DFT results

| compound | symmetry | method | result |
|---|---|---|---|
| Pb2GeTe3 | No. 156 | HSE06 | calculated least direct gap 1.04 eV |
| NaCoMnO4 | Imma | PBE | calculated least direct gap 0.78 eV |
| ordered Sr0.8Ca0.2O | No. 87 | HSE06 | calculated least direct gap 4.97 eV; density 4.75 g/cm³; energy above competing phases 18 meV/atom |
| Mg3OsH6 | No. 38 | HSE06 | calculated least direct gap 2.76 eV |
| Cs3SrInPb3 | No. 36 | HSE06 | calculated least direct gap 0.90 eV |
| NaSrP | No. 194 | HSE06 | calculated least direct gap 1.92 eV |
| LuO(SH) | No. 129 | HSE06 | calculated least direct gap 4.03 eV |
| Cu3(PO4)2 | No. 2 | r2SCAN | calculated least direct gap 1.28 eV |
| Cs2NiCl5 | No. 123 | r2SCAN+U+rVV10 | calculated least direct gap 0.65 eV |
| Sr2CoMoO6 | P21/c | r2SCAN+U | calculated least direct gap 1.95 eV |
| LuHBr2 | No. 160 | HSE06 | calculated least direct gap 4.71 eV |
| Rb2Zn2W3O12 | No. 146 | HSE06 | calculated least direct gap 5.77 eV |